DFT-r2SCAN gives Te segregated at the Σ5 (210)[001] symmetric tilt grain boundary in fcc Ag (areal solute density 1/0.75 nm⁻²) (remark: not checked against measurements) a ΔE_seg,FS from substitutional bulk Ag, solute in as-cleaved position, negative if bound of -1.33 eV.